When ZnS (zincblende, F-43m) is measured, the electronic permittivity is 5. HSE06 with independent particles predicts that B1 ZnS (wavelength: 193) has an optical absorption coefficient at 193 nm (HSE06 bands) of 183.96 per μm and a HSE06 high-frequency dielectric constant in the independent-particle approximation of 7.55.